Computed values

We ran hybrid DFT (HSE06) on the (100) surface plane of Hg2 S5 Zn3 (Imm2) (7.8 Å thick film) and found that its mean nearest-neighbour distance is 2.332 angstrom, its slab thickness d between the centres of the outermost atoms is 6.501 angstrom and its shortest interatomic distance is 2.274 angstrom.
We ran TM on P1 Rh3 Y1 (I4mm) and found that its electronic density of states near the Fermi level (within about 0.4 eV) is 0.635 states/eV per atom.
When Co2 Nb2 Ti1 W1 (I4mm) is calculated with hybrid DFT (HSE06), the electronic density of states near the Fermi level (within about 0.4 eV) is 0.707 states/eV per atom.
When the (112̄0) surface plane of C2 Sb2 Ti3 V1 (P3m1) (6.4 Å thick film) is calculated with hybrid DFT (HSE06), the vacuum work function is 4.03 eV.
When Ir_Rh in Ag1 Ca1 H6 Rh1 (F4̄3m) (substituted fraction x = 1/4) is calculated with DFT (LDA) (remark: doubtful: it includes the strain energy of another functional's geometry), the substitution energy is -0.34 eV.
We ran DFT (r2SCAN) on the (100) surface plane of Sb1 Sr2 (I4/mmm) (4.9 Å thick film) and found that its ionisation energy is 2.31 eV.
When the (010) surface plane of S2 Sc6 Se1 Te3 (C2/m) (5.8 Å thick film) is calculated with hybrid DFT (HSE06), the vacuum work function is 2.97 eV.
We ran WC on Nb_Mg in CaIrO3-type magnesium metagermanate (substituted fraction x = 1/6) (remark: doubtful: the moment doesn't fit the electron count, so bands are partly filled on this k-mesh) and found that its total spin magnetic moment of the cell is 1.835 μ_B and its maximum local spin moment is 1.301 μ_B.
When the (100) surface plane of Cr1 V8 (I4/mmm) (17.7 Å thick film) is calculated with HSE03, the electronic density of states near the Fermi level (within about 0.2 eV) is 1.032 states/eV per atom.
We ran DFT (LDA) on La_Y in Ir2 Mg3 Y3 Zn1 (P31m) (substituted fraction x = 1/9) (remark: doubtful: it includes the strain energy of another functional's geometry) and found that its substitution energy is 0.20 eV.
We ran hybrid DFT (HSE06) on Nb5Mo3 (P4/mmm) and found that its calculated band-gap energy is 0.00 eV.
When Al1 Ga4 P4 Sb1 (Cm) is calculated with DFT (r2SCAN), the cell volume per atom is 21.9 Å^3/atom.